DFT results

1. zirconium copper germanide (Zr3Cu4Ge6) (I4/mmm): DFT (r2SCAN) nearest-neighbour bond length d(Cu–Ge) 2.38 Å, shortest Ge–Ge distance 2.41 Å, nearest-neighbour bond length d(Zr–Ge) 2.81 Å
2. yttrium silver indium oxide (Y4AgInO) (Cmcm): DFT (r2SCAN) nearest-neighbour bond length d(Y–O) 2.36 Å, nearest-neighbour bond length d(Y–Ag) 2.83 Å, nearest-neighbour bond length d(Y–In) 3.02 Å
3. Br1 Cs1 F2 Ge1 (P2_1/m): r2SCAN+rVV10 nearest-neighbour bond length d(Ge–F) 1.83 Å, nearest-neighbour bond length d(Ge–Br) 2.59 Å, nearest-neighbour bond length d(Cs–F) 3.02 Å
4. As4 Hf1 Ni2 Pd2 Ti1 Zr1 (Pm): DFT (r2SCAN) nearest-neighbour bond length d(Ni–As) 2.37 Å, nearest-neighbour bond length d(Pd–As) 2.49 Å, nearest-neighbour bond length d(Ti–As) 2.49 Å, nearest-neighbour bond length d(Zr–As) 2.73 Å, nearest-neighbour bond length d(Hf–As) 2.74 Å
5. lanthanum ruthenium phosphide (La3Ru8P8) (P4/mmm): DFT (r2SCAN) nearest-neighbour bond length d(Ru–P) 2.30 Å, nearest-neighbour bond length d(La–P) 3.23 Å
6. SnTaNbO6 (P-31c): DFT (r2SCAN) nearest-neighbour bond length d(Nb–O) 1.99 Å, nearest-neighbour bond length d(Ta–O) 1.99 Å, nearest-neighbour bond length d(Sn–O) 2.50 Å
7. TlFePuO6 (C2/c): r2SCAN+U nearest-neighbour bond length d(Fe–O) 1.97 Å, nearest-neighbour bond length d(Pu–O) 1.99 Å, nearest-neighbour bond length d(Tl–O) 2.09 Å
8. B2 NiZn: DFT (r2SCAN) nearest-neighbour bond length d(Ni–Zn) 2.47 Å